Simulation summary

When a neutral sulfur vacancy in BiS$_{2}$ (C2/m) (S-rich growth conditions) is calculated with r2SCAN+rVV10, the formation enthalpy is 0.66 eV.